Computed values

Compound; Symmetry; Method; Volume per atom [Å3/atom]
Ba2ZrTiO6; P4/mmm, no. 123; DFT-LDA; 13.4